First-principles data

Calculations on AsInNi5 [No. 123] with r2SCAN yield a density of 8.96 g/cm³, an energy above competing phases of 2 meV/atom, a cohesive energy of 4.25 eV/atom and a states at Fermi level of 0.18 per eV per atom.

Calculations on As2TeY3 [No. 164] with r2SCAN yield a density of 5.75 g/cm³, an energy above competing phases of 1 meV/atom, a cohesive energy of 5.19 eV/atom and a states at Fermi level of 0.23 per eV per atom.

With r2SCAN+rVV10, we obtain for Ca4Cu3Ga [No. 25] a density of 3.64 g/cm³, an energy above competing phases of 35 meV/atom, a cohesive energy of 3.21 eV/atom and a states at Fermi level of 0.61 per eV per atom.

With r2SCAN, we obtain for RuTe2 [No. 205] a density of 8.87 g/cm³, an energy above competing phases of 12 meV/atom and a cohesive energy of 4.00 eV/atom. Experimentally, it has a density of 9.066 g/cm³ (pyrite).